{"formula": "La2Al2S", "sg": "R-3m", "xc": "DFT-r2SCAN", "crystallographic density Dx [g/cc]": 4.686, "nearest-neighbor distance averaged over all atoms [Å]": 2.821, "a-axis lattice constant [Å]": 4.351, "cell parameter along the c axis [Å]": 23.59, "avg. NN distance at the S site (6 neighbors) [Å]": 3.015}
{"formula": "InGaAs₂O₈", "sg": "Immm, no. 71", "xc": "DFT-HSE06", "crystallographic density Dx [g/cc]": 6.240, "nearest-neighbor distance averaged over all atoms [Å]": 1.852, "a-axis lattice constant [Å]": 5.872, "unit-cell parameter b [Å]": 6.231, "cell parameter along the c axis [Å]": 6.727, "average bond length from Ga to its 6 closest atoms [Å]": 2.003}
{"formula": "LiAg₃HfSe₄", "sg": "P4̄3m, no. 215", "xc": "DFT-r2SCAN", "crystallographic density Dx [g/cc]": 5.769, "nearest-neighbor distance averaged over all atoms [Å]": 2.617, "a-axis lattice constant [Å]": 6.192, "avg. NN distance at the Hf site (4 neighbors) [Å]": 2.564}
{"formula": "SrAg2Ga", "sg": "R-3m", "xc": "DFT-PBEsol", "crystallographic density Dx [g/cc]": 6.538, "nearest-neighbor distance averaged over all atoms [Å]": 2.799, "a-axis lattice constant [Å]": 4.538, "cell parameter along the c axis [Å]": 15.94, "avg. NN distance at the Ag site (6 neighbors) [Å]": 2.747}
{"formula": "MgTiO₃", "sg": "C2/m, no. 12", "xc": "DFT-r2SCAN", "crystallographic density Dx [g/cc]": 3.479, "nearest-neighbor distance averaged over all atoms [Å]": 1.855, "a-axis lattice constant [Å]": 12.76, "unit-cell parameter b [Å]": 3.165, "cell parameter along the c axis [Å]": 5.809, "angle between the a and c axes of the conventional cell [deg]": 102.0, "experiment": "MgTiO3 (geikielite, R-3): density = 3.895 g/cm³"}
{"formula": "ZnNi₂Ga", "sg": "P4/mmm, no. 123", "xc": "DFT-r2SCAN", "crystallographic density Dx [g/cc]": 8.919, "nearest-neighbor distance averaged over all atoms [Å]": 2.504, "a-axis lattice constant [Å]": 3.789, "cell parameter along the c axis [Å]": 3.275, "avg. NN distance at the Zn site (12 neighbors) [Å]": 2.562}
{"formula": "AgHg₂BTe₄", "sg": "I4̄, no. 82", "xc": "DFT-r2SCAN", "crystallographic density Dx [g/cc]": 7.211, "nearest-neighbor distance averaged over all atoms [Å]": 2.499, "a-axis lattice constant [Å]": 6.239, "cell parameter along the c axis [Å]": 12.19, "average distance from the Te site to the atoms in its nearest-neighbour shell [Å]": 2.298}
{"formula": "InGa₂AlAs₄", "sg": "Amm2, no. 38", "xc": "DFT-r2SCAN", "crystallographic density Dx [g/cc]": 4.989, "nearest-neighbor distance averaged over all atoms [Å]": 2.477, "a-axis lattice constant [Å]": 4.084, "unit-cell parameter b [Å]": 8.171, "cell parameter along the c axis [Å]": 11.59, "avg. NN distance at the As site (4 neighbors) [Å]": 2.505}